Crystal & Symmetry & Theory & Remark & MgPb$_3$S$_3$Se–MgPb$_3$Te$_3$Se mixing energy (Cm endmembers as reference) [meV/atom] \\
\hline
Mg2Pb6Te5SSe2 & P1 & Hartree-Fock & doubtful: it includes the strain energy of another functional's geometry & -0.700 \\
Pb$_3$MgTeS$_2$Se & P1 & Hartree-Fock & doubtful: it includes the strain energy of another functional's geometry & 41.79 \\